Calculated properties

Q: What does DFT (PBEsol) give for YCuSTe (space group R-3m)?
A: The volume per atom is 22.7 Å3/atom.

Task: estimate the BLYP result for Ti4PtZn (space group Cmmm).
Answer: volume per atom 16.8 Å3/atom

Q: What does DFT (PBEsol) give for Ba4Ag3AuAs2P2 (space group Imm2) (remark: doubtful: it relaxed to a cell whose proportions differ from the given one's by over 8%)?
A: The volume per atom is 25.8 Å3/atom.

Q: What does DFT (PBEsol) give for BeZnSe2 (space group R3m) (+2% uniaxial deformation along [0001])?
A: The volume per atom is 19.8 Å3/atom.

Q: What does r2SCAN+D3(BJ)-ATM give for GaAl2B2N5 (space group Cm)?
A: The volume per atom is 8.6 Å3/atom.

Q: What does DFT (PBEsol) give for CsAlS2 (space group C2/c) (+1.6% uniaxial deformation along [010])?
A: The volume per atom is 30.3 Å3/atom.

Task: estimate the HSE06+D3(BJ) result for ordered PtS0.5Se1.5 (space group Cm) (under 2 GPa pressure).
Answer: volume per atom 18.0 Å3/atom

Q: What does TM give for ordered Hf0.5Zr0.5O2 (space group I4_1/a)?
A: The volume per atom is 11.2 Å3/atom.

Q: What does r2SCAN+D3(BJ) give for BiAsSe (space group C2/m) (under 1 GPa pressure)?
A: The volume per atom is 26.8 Å3/atom.

Task: estimate the hybrid DFT (HSE06) result for Sn3Ge2 (space group R3m).
Answer: volume per atom 30.0 Å3/atom

Task: estimate the hybrid DFT (HSE06) result for KS (space group Immm).
Answer: volume per atom 33.2 Å3/atom

Task: estimate the DFT (PBEsol) result for Ni4Ag (space group Immm) (remark: doubtful: it relaxed to a cell whose proportions differ from the given one's by over 8%).
Answer: volume per atom 11.7 Å3/atom